Simulation summary

Formula & Space group & System & Method & Remark & Result \\
\hline
gas-phase dissociation Ta(SH)4⁻ → Ta(SH)3⁻ (rearranged) + SH & - & - & ωB97M-V//ωB97X-D3(BJ) & not checked against measurements; a ground state's spin is unsure; spin-contaminated & ΔE_diss(0 K) 1.84 eV \\
gaseous MoMeF & - & name: fluoro(methyl)molybdenum & r2SCAN-D4//ωB97X-D3(BJ) & not checked against measurements; a ground state's spin is unsure & adiabatic electron affinity (EA_a) 0.88 eV; vertical electron detachment energy of the anion 2.00 eV \\
gas-phase reaction WOF4 → WF4 + O & - & - & a collision-limit estimate on PBE0-D3(BJ) & not checked against measurements & log10 of the upper-bound first-order rate constant (s⁻¹) in the high-pressure limit at 200 °C -58.0; log10 of the upper-bound first-order rate constant (s⁻¹) in the high-pressure limit at 300 °C -44.8; log10 of the upper-bound first-order rate constant (s⁻¹) in the high-pressure limit at 400 °C -35.5 \\
gas-phase ion-pair formation e⁻ + MoCpH2 → MoCpH⁺ + H⁻ + e⁻ & - & - & ωB97M-V//ωB97X-D3(BJ) & not checked against measurements & Eth (thermochemical, 0 K) 8.37 eV \\
amorphous HfO2 surface with an OH density of 6.7 nm⁻² & - & H2O adsorbed on a full inhibitor layer of (diethylamino)trimethylsilane (bound by SiMe3(NEt2) + H* → SiC3H9* + C4H11N; 2.5 per nm²), simulation cell cross-section 1.19 nm² & r2SCAN+rVV10 & this method missed its lab check on layers' densities and losses; one patch of a glass that a learned potential made & molecular adsorption energy (negative if bound) -0.81 eV \\
SiMe3(NMe2) adsorbed on bare β-Ga2O3(010) & - & molecular adsorption, coverage 0.73 nm⁻² & rev-vdW-DF2//r2SCAN+rVV10 & not checked against measurements; the surface is metastable, as it has a lower form & E_slab+ads − E_slab − E_ads,free -1.76 eV \\
rutile titanium dioxide & - & Cu atom occupying a Ti lattice site, charge 0, spin 3/2, about C1 symmetry, nucleus: O with 1 Cu at 1.97 Å and 2 Ti at 2.14 to 2.17 Å, 1.97 Å from the atom with the most spin & HSE06 & a lower, rearranged state exists & Np↑ − Np↓ in the atom's PAW sphere 0.840 electrons \\
indium phosphide & F-43m, #216 & O_P at the ISF on the (111) plane, q = +1, with respect to the same defect in the bulk on the polar fault's low-energy side & PBEsol on rescaled r2SCAN geometries (VASP) & not checked against measurements; uncertain by about 0.005 eV from the potential step across the fault & relative defect energy ΔE at a hexagonal (h) site 0.4 Å from the fault mid-plane towards the anion-polar face 0.004 eV; E_site at d = 3.0 Å from the fault center (cation-face side, hexagonal layer) -0.017 eV \\